Calculated properties

SnHgTeSe [Cm] by DFT-PBEsol (remark: without LO-TO splitting) -> highest phonon wavenumber at q = 0 (without LO–TO splitting) 157 cm-1
cadmium chromium fluoride (CdCrF6) [R-3], same cell size and shape as ZnCrF6 by r²SCAN+rVV10 -> net magnetization 0.25 μ_B/atom
SiGe [P3m1], (0001) biaxial strain, ε = +4.5% by PET-MAD-S 1.6 (machine-learned potential) -> min. optical phonon freq. at Γ (imag. as negative) 57.85 cm-1
Co2NiSi3P6 [C2], (010) biaxial strain, ε = -2.4% by DFT-r2SCAN -> longest Ni bond length in the first coordination shell 2.165 Å, (010) out-of-plane strain 3.221 %
CaMgVI6 [P312], +2% biaxial strain in the (0001) plane, other dimensions held by rVV10 (remark: without LO-TO splitting) -> highest phonon wavenumber at q = 0 (without LO–TO splitting) 207 cm-1
NaICl2 [P63/mmc] by r²SCAN+D3(BJ) -> effective mass of electrons 0.58 m₀
Sr2HFCl2 [P-4m2] by SevenNet-l3i5+D3(BJ) (machine-learned potential) (remark: without LO-TO splitting) -> highest phonon wavenumber at q = 0 (without LO–TO splitting) 980 cm-1
zirconium ruthenium silicide (Zr2RuSi2) [Immm], uniaxial [001] strain of +1%, laterally clamped by DFT-r2SCAN -> mean distance to the closest neighbouring atom 2.569 Å, smallest first-neighbour distance of silicon 2.394 Å, longest Si bond length in the first coordination shell 2.416 Å